First-principles data

According to r2SCAN+rVV10, one Pt atom on free-standing graphene with a divacancy whose 4 rim atoms are replaced by O (at the transition state for passing through) (remark: the spin state depends on the k-mesh) has a Hirshfeld moment of Pt of 0.41 μB and a net spin moment of 1 μB.